DFT results

According to HSE06, Zn2ThGe4O12 (R-3) has a formation energy of -2.0 eV per atom.
At the r²SCAN level, Nd1 Sc1 Te3 (C2/c) shows a formation energy of -1.5 eV per atom.
At the PBE level, LaIr (Pm-3m) shows a formation energy of -0.6 eV per atom.
At the r²SCAN level, BaLa3Ga5Si (Amm2) shows a formation energy of -0.7 eV per atom.